Simulation summary

- O interstitial near the amorphous HfO₂/amorphous InGa₃Zn₂O₈ interface, 0.7 Å from interface 1 in a-HfO₂, bonded to 1 O for q = +2 and to 2 Hf + 2 Zn for q = -2: hybrid DFT (HSE06) (remark: one site in one model; includes a wider rearrangement of the stack; not converged with the cell's size; its depth differs with its charge; this method missed its lab check) transition level above valence band of amorphous InGa3Zn2O8 (+1/0) 1.40 eV, transition level below conduction band of amorphous InGa3Zn2O8 (+1/0) 1.46 eV, transition level above valence band of amorphous HfO2 (+1/0) 0.85 eV, transition level below conduction band of amorphous HfO2 (+1/0) 4.71 eV
- Ga interstitial near the amorphous Al₂O₃/amorphous InGa₃Zn₂O₈ interface, 6.8 Å into the amorphous InGa3Zn2O8 from interface 1, bonded to 4 O at charge +3, bonded to 1 In + 3 O at charge +1: TASK (remark: one site in one model; a metastable level in HSE06; includes a wider rearrangement of the stack; not converged with the cell's size; the same calculation in HSE06 missed its lab check) transition level above valence band of amorphous InGa3Zn2O8 (+2/+1) 1.24 eV